When HfO₂, tetragonal, S.G. P42/nmc, 6.25% of cation sites occupied by Si (epitaxial constraint: polar phase (001), biaxial strain +3%, orientation of lowest energy for this phase, 1 SQS, Hf₃₀Si₂O₆₄) is calculated with r2SCAN+rVV10 (remark: the tetragonal cell is distorted, and is tetragonal only on average), the ECN(Si) is 4.0, the mean bond distance of Si to its bonded neighbours is 1.678 Å, the ECN(Hf) is 6.1, the mean bond distance of Hf to its bonded neighbours is 2.119 Å, the ECN(O) is 2.9 and the mean bond distance of O to its bonded neighbours is 2.065 Å. We ran r2SCAN+rVV10 on Hf₀.₅Zr₀.₅O₂ with the monoclinic P21/c structure and 6.25% cationic substitution by Si (epitaxial constraint: polar phase (111), biaxial strain +3%, orientation of lowest energy for this phase, 1 SQS, Hf₁₅Zr₁₅Si₂O₆₄) and found that its ECN(Si) is 5.2, its mean bond distance of Si to its bonded neighbours is 1.792 Å, its ECN(Hf) is 6.6, its mean bond distance of Hf to its bonded neighbours is 2.124 Å, its ECN(Zr) is 6.6 and its mean bond distance of Zr to its bonded neighbours is 2.135 Å. When tetragonal (P42/nmc) HfO2 with Si on 6.25% of the cation sites (stress-free, one quasi-random Hf30Si2O64 cell) is calculated with r2SCAN+rVV10 (remark: the tetragonal cell is distorted, and is tetragonal only on average), the ECN(Si) is 4.0, the mean bond distance of Si to its bonded neighbours is 1.672 Å, the ECN(Hf) is 6.5, the mean bond distance of Hf to its bonded neighbours is 2.123 Å, the ECN(O) is 3.0 and the mean bond distance of O to its bonded neighbours is 2.065 Å. We ran r2SCAN+rVV10 on polar orthorhombic (Pca21) ZrO2 with Si on 6.25% of the cation sites ((111) film at -1% biaxial strain, one quasi-random Zr30Si2O64 cell) and found that its ECN(Si) is 4.9, its mean bond distance of Si to its bonded neighbours is 1.735 Å, its ECN(Zr) is 6.4, its mean bond distance of Zr to its bonded neighbours is 2.126 Å, its ECN(O) is 3.0 and its mean bond distance of O to its bonded neighbours is 2.079 Å.